Simulation summary

Calculations on the (010) surface of Ta2O5 (space group Pmmn) (13.1 Å film) with revPBE yield an IP of 5.31 eV.
Calculations on CdHgS2 (space group P-4m2) with GGA-PBE yield a theoretical widest DOS gap near the Fermi level EF of 0.255 eV and a theoretical energy gap between occupied and unoccupied states of 0.255 eV.
With SevenNet-l3i5 (machine-learned potential), we obtain for CoCdSb4 (space group P21/c) a mean atomic volume of 24.4 Å^3/atom.
With rev-vdW-DF2, we obtain for WO2F2 (tungsten difluoride dioxide) (space group Pmc2_1) (remark: doubtful) a mean nearest-neighbour distance of 1.820 Å.
With r²SCAN, we obtain for Bi1 K1 Rb2 (space group F-43m) an average electron effective mass of 0.10 m_0.
Calculations on Ga2 Lu1 O6 Sc1 (space group Cm) with GGA-PBEsol yield a Lu–neighbour distance averaged over the 4 closest atoms of 2.167 Å and a Sc–neighbour distance averaged over the 4 closest atoms of 1.990 Å.
With r²SCAN, we obtain for Mo2 Nb1 Ti1(010) surface (space group Imm2) (film thickness 4.5 Å) a surface energy γ of 2.55 J/m^2.
Calculations on the (001) surface of MnTe2 (manganese ditelluride) (space group Pa-3) (film thickness 6.3 Å) with GGA-PBE yield a highest spin moment of any atom of 3.210 μB.
With GGA-PBEsol, we obtain for the (110) surface of tetragonal SiS2 (space group I-42d) (11.7 Å film) an IP of 6.73 eV.
With GGA-PBE, we obtain for Ge4 S1 Te3 (space group Pm-3m) an elastic-constant Debye temperature TD of 301.1 K.
Calculations on B1 C7 Li8 (space group C2/m) (well-separated dopants) with LDA (remark: doubtful: it includes the strain energy of another functional's geometry) yield a pairwise interaction energy ΔE_int (positive = repulsive) of -0.013 eV.
With GGA-PBE, we obtain for a neutral Cd-on-Te antisite defect (Cd_Te) in wurtzite cadmium telluride (space group P6_3mc) (36 atoms per supercell) (remark: doubtful) a net spin magnetic moment per cell of 0.246 μB and a highest spin moment of any atom of 0.017 μB.
With GGA-PBEsol, we obtain for the (001) surface of LiNiO2 (lithium nickel oxide) (space group I4_1/amd) (film thickness 4.2 Å) a mean density of states in a window of roughly ±0.2 eV centred on EF of 0.697 states/eV per atom.
Calculations on InGa3Al4P6As2 (space group Cm) with GGA-PBE yield a Ga–neighbour distance averaged over the 4 closest atoms of 2.428 Å and an In–neighbour distance averaged over the 4 closest atoms of 2.539 Å.
Calculations on S-MgCuAl2 with r²SCAN yield a mean density of states in a window of roughly ±0.4 eV centred on EF of 0.247 states/eV per atom.
With PET-OMAD-S (machine-learned potential), we obtain for the (11-20) surface of TaNbC2 (space group R-3m) (4.7 Å film) a surface energy γ of 3.47 J/m^2.
Calculations on Nb substituting for Hf (6-fold site) in Hf2Zr2N3 (space group R3m) (1 in 8) with GGA-PBE yield an a of 3.220 Å, a unit-cell parameter c of 31.81 Å, a mean distance between the dopant and its 6 nearest neighbours of 2.264 Å and a ΔV_atom/V_atom of -0.438 %.
Calculations on a free-standing 2D crystal of Pt2 S6 Sn1 (space group P-31m) (layer count 2) with HSE06@PBE yield a theoretical bandgap energy of 2.44 eV.
With MACE-MPA-0 (machine-learned potential), we obtain for Co1 P1 Re1 (space group Pnma) a mean atomic volume of 11.7 Å^3/atom.
Calculations on Au3 K2(100) surface (space group Immm) (film thickness 4.8 Å) with r²SCAN yield a mean nearest-neighbour distance of 3.025 Å, a film thickness measured between the outermost atomic centers of 3.586 Å and a minimum interatomic distance of 2.717 Å.
With MACE-MPA-0 (machine-learned potential), we obtain for a Ga atom occupying a Si lattice site (Ga_Si) (next to 6 Co, 1 Rh and 6 Si) in Co3 Rh1 Si4 (space group R3) (1-in-16 replacement) a substitution energy E_sub of 0.53 eV.
Calculations on CsGaS2-mC16(001) surface (film thickness 8.3 Å) with r²SCAN yield a mean nearest-neighbour distance of 2.541 Å, a film thickness measured between the outermost atomic centers of 7.292 Å and a minimum interatomic distance of 2.093 Å.
With SevenNet-0 (machine-learned potential), we obtain for Cd1 O7 V2 Zn1 (space group C2) an elastic-constant Debye temperature TD of 261.2 K.
Calculations on Al1 In2 P3(10-10) surface (space group P-3m1) (film thickness 9.9 Å) with r²SCAN yield a mean density of states in a window of roughly ±0.2 eV centred on EF of 0.206 states/eV per atom.